First-principles data

r2SCAN+rVV10 run on Sr2BiI (space group Fd-3m) finished: magnetic moment per atom = 0.0 μB per atom
DFT (r2SCAN) run on MgPd2Pt5 (space group I4/mmm) finished: magnetic moment per atom = 0.0 μB per atom
DFT (r2SCAN) run on SrNb2O6 (space group Amm2) finished: magnetic moment per atom = 0.0 μB per atom
DFT (r2SCAN) run on Ca4MgIr2ICl (space group I4/mcm) (remark: the magnetic order is undecided) finished: magnetic moment per atom = 0.1 μB per atom
DFT (r2SCAN) run on Hf3H2S2 (space group I41/acd) finished: magnetic moment per atom = 0.0 μB per atom
DFT (PBEsol) run on Ca8GaGe3 (space group Pm-3m) (remark: the magnetic order is undecided) finished: magnetic moment per atom = 0.1 μB per atom
r2SCAN+rVV10 run on SiSe2 (space group P21/c) finished: magnetic moment per atom = 0.0 μB per atom
DFT (r2SCAN) run on RbSc4As3Te2 (space group R-3m) finished: magnetic moment per atom = 0.0 μB per atom
DFT (r2SCAN) run on WMo2Ni3Pd3 (space group Pbcm) finished: magnetic moment per atom = 0.0 μB per atom
DFT (r2SCAN) run on YFe11Si (space group P4/nmm) finished: magnetic moment per atom = 2.2 μB per atom
r2SCANh run on TiV2MoO10 (space group P21) finished: magnetic moment per atom = 0.0 μB per atom
hybrid DFT (HSE06) run on Ba4CaZnSe2O12 (space group R-3m) finished: magnetic moment per atom = 0.0 μB per atom
DFT (r2SCAN) run on Nb2AsSe2 (space group P63/mmc) finished: magnetic moment per atom = 0.0 μB per atom
DFT (r2SCAN) run on Ba2Sc2(B2O5)(BO3)2 (space group P-1) finished: magnetic moment per atom = 0.0 μB per atom
DFT (r2SCAN) run on CeFeGe2 (space group Immm) finished: magnetic moment per atom = 0.0 μB per atom
DFT (r2SCAN) run on YPdIn2 (space group Cmcm) finished: magnetic moment per atom = 0.0 μB per atom
r2SCANh run on Lu11AgTa4O28 (space group C2) finished: magnetic moment per atom = 0.0 μB per atom
r2SCAN+rVV10 run on Te2S (space group C2) finished: magnetic moment per atom = 0.0 μB per atom
DFT (r2SCAN) run on LuZrGa4 (space group Imm2) finished: magnetic moment per atom = 0.0 μB per atom
r2SCAN+rVV10 run on Ca4SnSe5 (space group I4/m) finished: magnetic moment per atom = 0.0 μB per atom
DFT (PBEsol) run on CaTa4C5 (space group R-3m) finished: magnetic moment per atom = 0.0 μB per atom
DFT (r2SCAN) run on K3NaC24 (space group Pmm2) finished: magnetic moment per atom = 0.0 μB per atom
DFT (r2SCAN) run on Mg3TaN4 (space group I4/mmm) finished: magnetic moment per atom = 0.1 μB per atom
r2SCAN+rVV10 run on (CO2)(TeF6) (space group P2/m) finished: magnetic moment per atom = 0.0 μB per atom